Computed values

formula & symmetry & system & functional & remark & calculated electronic band gap [eV] \\
\hline
YInNb$_{2}$O$_{8}$ (yttrium indium niobium oxide) & #3 & - & DFT-HSE06 & - & 4.81 \\
La$_{3}$MoO$_{6}$ (lanthanum molybdenum oxide) & #148 & - & HISS & not the ground state & 3.44 \\
ordered In$_{0.5}$Ga$_{0.5}$S$_{0.5}$Se$_{0.5}$ & #8 & biaxial ε$_{∥}$ = -2.25%, (001) plane & MN15 & - & 3.40 \\
ordered BaW$_{0.5}$Mo$_{0.5}$O$_{4}$ & #82 & - & DFT-HSE06 & - & 5.85 \\
HfNb$_{2}$Mo$_{3}$ intermetallic & #38 & - & HSE12s & - & 0.00 \\
Ta$_{2}$W$_{2}$Cu intermetallic & #139 & - & DFT-HSE06 & - & 0.00 \\
O1 Sc4 Se3 & #65 & - & DFT-HSE06 & - & 0.00 \\
Hf2PdN & P63/mmc & - & DFT-HSE06 & - & 0.00 \\